Computed values

formula & space group & case & functional & remark & result & expt. \\
\hline
MgO₂Sn & I4mm, No. 107 & - & r2SCAN meta-GGA & - & mean electronic relative permittivity 3.957; long-wavelength refractive index (mean over directions) 1.989; birefringence (extraordinary less ordinary index) -0.035 & - \\
Br₅ClCsLiTe & P1, No. 1 & - & r2SCAN meta-GGA & - & mean electronic relative permittivity 3.257; long-wavelength refractive index (mean over directions) 1.805 & - \\
AsAuCs₂ & Cmcm, No. 63 & -1.5% biaxial strain in the (001) plane & r2SCAN meta-GGA & doubtful & mean electronic relative permittivity 6.379; long-wavelength refractive index (mean over directions) 2.526 & - \\
Br₄GeK₂ & C2/m, No. 12 & +1% biaxial strain in the (001) plane, other dimensions held & r2SCAN+D3(BJ) & - & mean electronic relative permittivity 3.675; long-wavelength refractive index (mean over directions) 1.917 & - \\
CSe2 & C2221 & - & DFT (PBEsol) & doubtful & mean electronic relative permittivity 12.85; long-wavelength refractive index (mean over directions) 3.585 & - \\
O₆Ta₂Zn & Imm2, No. 44 & - & r2SCAN+D3(BJ) & - & mean electronic relative permittivity 5.100; long-wavelength refractive index (mean over directions) 2.258 & - \\
BrNTh & P4/nmm, No. 129 & - & r2SCAN meta-GGA & - & mean electronic relative permittivity 5.383; long-wavelength refractive index (mean over directions) 2.320; birefringence (extraordinary less ordinary index) -0.245 & - \\
zincblende CdS & - & +2.25% shear strain between [001] and [110] & DFT (PBEsol) & doubtful & mean electronic relative permittivity 6.437; long-wavelength refractive index (mean over directions) 2.537 & unstrained CdS (hawleyite, F-43m): refractive index 2.5 (at 589 nm); unstrained CdS (zincblende, F-43m): electronic permittivity 5.27 \\
Ba₂O₅Sb₂ & P2₁/c, No. 14 & - & r2SCAN meta-GGA & - & mean electronic relative permittivity 4.571; long-wavelength refractive index (mean over directions) 2.138 & - \\
Au₂MgSSe₃Si & Cm, No. 8 & - & r2SCAN meta-GGA & doubtful & mean electronic relative permittivity 7.800; long-wavelength refractive index (mean over directions) 2.793 & - \\
LuN₂O₃Sc₃ & Cm, No. 8 & - & DFT (PBEsol) & - & mean electronic relative permittivity 6.034; long-wavelength refractive index (mean over directions) 2.457 & - \\
Mg2Cd2STe3 & Cm & - & DFT (PBEsol) & doubtful & mean electronic relative permittivity 6.633; long-wavelength refractive index (mean over directions) 2.575 & - \\
ordered Al₂CS₀.₅Se₀.₅ & I4̄, No. 82 & +3.6% shear strain between [100] and [001] & DFT (PBEsol) & doubtful & mean electronic relative permittivity 7.091; long-wavelength refractive index (mean over directions) 2.663 & - \\
K3Ag3P2 & R-3m & - & r2SCAN+D4 & - & mean electronic relative permittivity 6.944; long-wavelength refractive index (mean over directions) 2.635 & - \\
27R-CSi & - & -1% uniaxial strain along [0001] & r2SCAN+D3(BJ) & - & mean electronic relative permittivity 6.593; long-wavelength refractive index (mean over directions) 2.568; birefringence (extraordinary less ordinary index) 0.032 & unstrained CSi (3C, F-43m): electronic permittivity 6.52; unstrained CSi (moissanite, P63mc): refractive index 2.67, size of the birefringence 0.043 (synthetic) \\
ordered Mg₀.₄Cd₀.₂Zn₀.₄Se & R3m, No. 160 & +1.5% biaxial strain in the (0001) plane, other dimensions held & DFT (PBEsol) & doubtful & mean electronic relative permittivity 6.432; long-wavelength refractive index (mean over directions) 2.536 & - \\